Compound	Symmetry	System	Functional	Cubic-to-harmonic force ratio in percent at classical thermal displacements	Four-phonon scattering as a percentage of all scattering of heat-carrying phonons	Percent of lattice heat conduction due to interband phonon tunneling
collinsite (Ca2Mg(PO4)2·2H2O)	-	calculated at 300 K	r2SCAN	16	11	10
Sr4RuO6	No. 167	calculated at 600 K	r2SCAN	21	8	25
Ho2O2Se	No. 164	calculated at 600 K	r2SCAN	20	11	2
Y6MnSi2S14	No. 143	calculated at 300 K	r2SCAN	16	7	14